DFT results

With r²SCAN+rVV10, we obtain for a surface Si atom (bonded to Cl and 2 Si, and to F of the adsorbate; 1.7 Å below the adsorbate-free surface's top heavy atom; one of 2 alike) beside reacted F2 (split into 2 × F (on Si)) on Cl-terminated Si(100)-(2×1) (one Cl per dimer atom) (surface coverage 0.85 nm⁻²) (remark: other products may be lower) a bond length Si-Cl of 2.06 Å, a bond length Si-Si of 2.37 Å and a bond length Si-F (to the adsorbate) of 1.60 Å.